formula  system  method  remark  result
slab model of the monoclinic Hf$_{0.5}$Zr$_{0.5}$O$_2$ (011) surface (P21/c, free-standing, 8 cation layers)  Hf and Zr in alternate planes, at -3% biaxial strain, bare  LDA on r2SCAN+rVV10 geometries  not checked against measurements  surface energy (mean of both faces, relative to the equally strained crystal) 1.81 J/m²; energy relative to the bulk monoclinic (P21/c) phase without strain 529.9 meV per cation; energy of the equally strained crystal that it was cut from relative to the bulk monoclinic (P21/c) phase without strain 30.2 meV per cation; magnitude of the difference between its faces' vacuum levels 0.08 eV
freestanding HfO$_2$ membrane with (010) faces and 6 cation layers, derived from the polar oIII polymorph (Pca2_1)  polar axis c, with 1 × (O added as a peroxide) on each face per 26 Å² cell  LDA on r2SCAN+rVV10 geometries  not checked against measurements  surface energy (mean of both faces, relative to the crystal and free O2 at 0 K) 2.10 J/m²; energy relative to the bulk monoclinic (P21/c) phase and free O2 at 0 K 623.1 meV per cation; energy of the crystal that it was cut from relative to the bulk monoclinic (P21/c) phase 48.6 meV per cation; energy change from the bare film (per O added as a peroxide, taking up O2, negative if favorable) -0.054 eV; magnitude of the difference between its faces' vacuum levels 0.00 eV